Simulation summary

* W3Ta4Ti2 (P-3m1): r²SCAN shear modulus μ 66.9 GPa, tensile modulus 182 GPa, Poisson ratio (ν) 0.36, volumetric mass density 15 g/cc, K 211 GPa, elastic anisotropy (universal index) 0.05
* CuPd6Co (Fm-3m): r²SCAN shear modulus μ 52.8 GPa, tensile modulus 144 GPa, Poisson ratio (ν) 0.36, volumetric mass density 11.1 g/cc, K 175 GPa, elastic anisotropy (universal index) 1.3